Computed values

When mercury(II) telluride (F-43m) (+1.6% strain applied along the [001] axis) is calculated with MACE-MPA-0+D3(BJ) (machine-learned potential), the elastic strain energy is 0.551 meV per atom and the uniaxial stress (tension positive) is 0.321 GPa.
We ran HSE06@PBE on Ga2AlP2As (P3m1) (+2% strain applied along the [1-100] axis) and found that its theoretical minimum direct energy gap is 2.143 eV.
We ran DFT-r2SCAN on YTaAg2Cu8 (R3m) and found that its average volume per atom is 14.0 Å³ per atom.
When NbW2CN2 (P-6m2) is calculated with DFT-PBEsol, the average volume per atom is 10.3 Å³ per atom.